Crystal; Space group; Case; Functional; Remark; Result
TiO2:Sc (rutile, 2 Sc_Ti + 1 V_O in 12 f.u.); -; lowest arrangement found, stress-free, space group Pm, the ideal rutile cell's axes a ≤ b, single domain at 0 K and fixed strain; GGA-PBEsol; "the same calculation in r2SCAN+rVV10 missed its lab check; the rutile cell can't hold a distortion that may lower it; the cell is polar, so this may be a frozen ferroelectric's response; undoped rutile TiO2 comes out much too soft"; "lowest principal value of the static dielectric constant κ 39.7; intermediate principal static dielectric constant 76.2; maximum static dielectric eigenvalue ε_max 77.2"
Ir; Fm-3m, #225; vacancy-mediated migration of titanium, replacing iridium, with an iridium-site vacancy as its partner; PBEsol on r2SCAN geometries; "the same calculation in r2SCAN missed its lab check on differences between solutes; a lower, disordered structure isn't counted"; "intrinsic diffusion activation energy (equilibrium vacancies) 4.79 eV; Q at fixed vacancy concentration 2.95 eV"
porous OSG low-k dielectric (SiCOH) with Si:CH3 = 3:2 (represented by Si27C18O45H54); -; one H2O molecule; transition-state theory on PBE0-D3(BJ) on r2SCAN+rVV10 geometries; "the same calculation in r2SCAN+rVV10 missed its lab check on average over such films; the glass is a bond-switching model; uncertain by an order of magnitude or more; a real film may be far more permeable; in some cells one of the path's saddles is unconfirmed, so the barrier may be too low, or a lower path may be missing"; "log10 permeability in mol/(m s Pa) at 200 °C (dilute-gas limit, median of 5 cells) -11.9; log10 permeability in mol/(m s Pa) at 400 °C (dilute-gas limit, median of 5 cells) -12.2"
amorphous In-Ga-O with In:Ga = 1:5; -; "O atom (bonded to 3 Ga; 2.70 Å from the defect) at interstitial H (charge -1; as H on metal; nearest metals Ga at 1.5 Å, Ga at 2.5 Å, In at 2.5 Å, Ga at 3.0 Å and Ga at 3.2 Å)"; HSE06 on r2SCAN geometries; "such values missed their lab check; a learned potential made the glass; usually not the lowest form at this charge; includes a lasting rearrangement of the glass"; NQCC C_Q for ¹⁷O 4.20 MHz
LuNi4P2; P42/mnm; r2SCAN structure; r2SCAN + spin-orbit coupling; -; "ballistic conductance per unit area across the (001) plane 0.516 ×10¹⁵ S/m²; ballistic conductance per unit area across the (100) plane 0.370 ×10¹⁵ S/m²; ballistic conductance per unit area across the (110) plane 0.388 ×10¹⁵ S/m²; ballistic conductance per unit area across the (101) plane 0.497 ×10¹⁵ S/m²; ballistic conductance per unit area across the (111) plane 0.480 ×10¹⁵ S/m²"
amorphous In-Zn oxide (In:Zn = 1:1); -; "O atom (bonded to 3 In and 1 Zn; 3.87 Å from the defect) at interstitial H (charge -1; as a hydroxyl; nearest metals Zn at 2.4 Å, Zn at 2.5 Å, In at 2.5 Å, In at 2.6 Å and In at 2.7 Å)"; r²SCAN; "not checked against measurements; a learned potential made the glass; it may ionize in a larger cell; metals trap two of the electrons, and in HSE06 such forms are almost never as stable as charge +1; includes a lasting rearrangement of the glass; without the cell's charged background, about 0.2 eV higher per unit of positive charge; with the core hole its sign may differ"; "O 1s binding energy shift without final-state effects, relative to the O average in the defect-free film -0.18 eV; initial-state chemical shift of the O 1s XPS binding energy from the same atom's defect-free value -0.07 eV"
Si(100)-(2×1), with one H on each dimer atom; -; "etch step (*Si)SiF3 + F2(g) → *SiF + SiF4(g) (F2 breaking the last Si-Si back bond; once the site has reacted with 2 HF), 1.18 nm² cell"; r2SCAN+rVV10; not checked against measurements; overall reaction energy, separated reactants to separated products -8.04 eV
vacant Si site near the boundary between Si3N4 and a Si(001) substrate; -; 1.1 Å on the Si side of interface 2, site with 2 N and 2 Si bonded neighbours; TASK; "one site in one model; shallow levels aren't counted; includes a wider rearrangement of the stack"; "preferred charge state for a Fermi level at the Si valence-band edge 2 e; most stable charge state for a Fermi level at the Si conduction-band edge -2 e"
benzene adsorbed on bare Rh(111); -; associative (non-dissociative) adsorption at 1.01 nm⁻²; r2SCAN+rVV10; -; "minimum C-Rh distance between adsorbate C and surface Rh 2.17 Å; maximum change in C–C bond length upon adsorption 0.066 Å"
Ru interstitial in a-HfSiO4; -; EF halfway between the valence and conduction band edges; r²SCAN; "not checked against measurements; a learned potential made the glass"; preferred charge state 2 e
Ge–Ge scission by F⁻ in aqueous media (germanium modeled as the Ge(GeH3)F2–GeH3 cluster); -; 3 additional explicit water molecules, 1 M etchant, associative mechanism; LC-ωPBE-D3(BJ)/SMD//B3LYP-D4; "this method missed its lab check; B3LYP-D4 and ωB97M-V disagree, so the saddle may be misplaced; ωB97M-V's barriers for Ge and SiGe are far above those from measured etch rates"; "Gibbs energy of activation at 25 °C taken as the largest increase from the reactants or any preceding minimum 148.3 kJ mol⁻¹; per-bond log10 TST rate (rate in s⁻¹) for 1 M etchant at T = 25 °C -13.2"
substitutional H on the S site in freestanding 2H-MoS2 monolayer; -; -; r2SCAN+rVV10 + spin-orbit coupling; such values missed their lab check; "(0/1+) donor level above the valence band 0.42 eV; (0/1+) donor level below the conduction band 1.31 eV; position of the +1/0 defect transition level relative to E_vac -5.70 eV; (1-/0) acceptor level above the valence band 1.39 eV; (1-/0) acceptor level below the conduction band 0.34 eV; position of the 0/-1 defect transition level relative to E_vac -4.73 eV"
beta-Ga2O3; -; point defect Vac(Ga), Ga site type: 4 × O at mean 1.84 Å, spin polarization 1 μB at q = -2 and 0 μB at q = -3, metastable minimum used for q = -2; r²SCAN; "one charge is never the lowest (negative U); this method missed its lab check"; "(3-/2-) triple acceptor level above the valence band 1.15 eV; (3-/2-) triple acceptor level below the conduction band 1.87 eV"
reaction Ru(chd)(CO)3* → Ru(cyclo[CH2CHCHCHCHCH])(CO)3* + H* on Al-terminated RuAl(100); -; chd: 1,3-cyclohexadiene; harmonic transition-state theory on RPBE//rev-vdW-DF2; the barrier may be too low, as DFT didn't follow the whole path; "log10 of the backward rate constant in site⁻¹ s⁻¹ at 300 °C and unit coverages 4.3; common logarithm of the reaction probability per molecule striking the surface from the gas at 300 °C -12.9"
substitutional Cr on the Mo site in freestanding 2H-MoSe2 monolayer; -; -; dielectric-dependent range-separated hybrid r2SCAN; -; "stable charge state at midgap Fermi level 0.00 e; stable charge state, max. 1 e; minimum stable charge state -1 e"
gaseous Fe(allyl)2; -; name: bis(allyl)iron; binary-encounter-Bethe (BEB) theory on Hartree-Fock orbitals with an ωB97M-V threshold; "not checked against measurements; Hartree-Fock's electronic state may differ from DFT's"; "total electron impact ionisation cross-section at 8 eV 0.152 Å²; total electron impact ionisation cross-section at 10 eV 0.731 Å²; total electron impact ionisation cross-section at 12 eV 1.53 Å²; total electron impact ionisation cross-section at 15 eV 3.11 Å²; total electron impact ionisation cross-section at 20 eV 6.53 Å²; total electron impact ionisation cross-section at 30 eV 11.8 Å²"
monoclinic ZrO2; P21/c, #14; point defect Rh(Zr), spin magnetic moments of 3 and 2 μB in charge states +2 and +1, respectively; r²SCAN; "the same atoms are lower as another defect; such values missed their lab check"; "effective phonon energy ħΩ in charge state +2, along the +2/+1 configuration coordinate 35 meV; E_rel (q = +1, from the q = +2 geometry) 0.67 eV; Huang–Rhys factor on the q = +1 potential energy surface, starting from the q = +2 structure 14; effective phonon energy ħΩ in charge state +1, along the +2/+1 configuration coordinate 37 meV; spectral width of the emission at T = 0 K (e⁻ capture, initial q = +2) 0.47 eV"
adsorbate-free Ru(0001); -; "band of the C-C stretch of CH3 bonded to C (mixed with the rock of CH3 bonded to C; skeletal bend at S bonded to C and three Ru; one mode per cell) at the reacting site after the step EtSH → SEt* + H* (EtSH dissociates at a bond to H), 1.0 nm² surface cell"; r2SCAN+rVV10; "such values missed their lab check in r2SCAN+rVV10; the product may have lower forms"; "harm. freq. 1055 1/cm; vibrational wavenumber in the harmonic approximation with hydrogen exchanged for deuterium 899 1/cm"
bilayer of α-In2Se3-type In2S3 (fourfold side up) on α-In2Se3-type In2S3 (fourfold side down) in AbBcA CaBbC stacking; -; anion positions in capital letters, lowest atomic plane first; r2SCAN+rVV10; not checked against measurements; "energy relative to AbBcA BcAaB stacking -1.66 meV per unit cell; spacing of the atomic planes bounding the van der Waals gap 3.016 Å; rigid-layer shear (C) mode frequency 14.9 1/cm; out-of-plane rigid-layer mode frequency 26.6 1/cm"
alpha-Al2O3; R-3c; interstitial Ni; DD-RSH-CAM; "a lower state may be missing; less sure for a partly filled d or f shell; a charge may not be stable; the carriers may be the host's own; the host's gap may be too wide; this method missed its lab check"; "(3+/4+) transition level above the valence band 0.21 eV; (3+/4+) transition level below the conduction band 9.77 eV"
wurtzite GaN with Er on 8.33% of the cation sites; -; stress-free, one quasi-random Ga44Er4N48 cell; r2SCAN+rVV10; this method missed its lab check; "in-plane optical dielectric constant (perpendicular to c) 5.57; optical dielectric constant along the c-axis 5.72"
amorphous Si2N2O with 1.7 NH2, 3.4 OH and 3.4 NH per nm²; -; reaction O-H* + HfCp(NMe2)3 → O-Hf(NMe2)3* + CpH (HfCp(NMe2)3 = (cyclopentadienyl)tris(dimethylamido)hafnium), 1.18 nm² cell, gas at 10 Pa; transition-state theory on ωB97M-V//r2SCAN+rVV10; "r2SCAN+rVV10 missed its lab check on sticking probabilities; its edge-sharing tetrahedra may be unusually reactive; one patch of a glass that a learned potential made; the slab has a lower form; with estimated vibrations"; "log10 of the net rate per site in s⁻¹ at 150 °C, ignoring competing reactions -4.4; log10 of the net rate per site in s⁻¹ at 250 °C, ignoring competing reactions -4.1; log10 of the net rate per site in s⁻¹ at 350 °C, ignoring competing reactions -4.0; log10 of the net rate per site in s⁻¹ at 450 °C, ignoring competing reactions -3.8"
an O vacancy with added H near the interface of amorphous Al2O3 on amorphous InGaZn4O7; -; 0.1 Å into the amorphous Al2O3 from interface 1; HSE; "one site in one model; shallow levels aren't counted; the passivant doesn't stay bonded at the defect; a nearby site is lower; a lower state of another sort isn't counted; includes a wider rearrangement of the stack"; "thermodynamically stable charge state with EF at the valence band maximum of amorphous InGaZn4O7 3 e; defect charge state with the Fermi level at the conduction band edge of amorphous InGaZn4O7 1 e"
SiBrCl3* → SiCl3* + Br* on the Si-terminated Mo3Si(110) surface; -; -; harmonic transition-state theory on rev-vdW-DF2; "this method missed its lab check on barriers; DFT didn't follow the whole path"; "log10 of the backward rate constant in site⁻¹ s⁻¹ at 300 °C and unit coverages -1.1; common logarithm of the reaction probability per molecule striking the surface from the gas at 300 °C -1.5"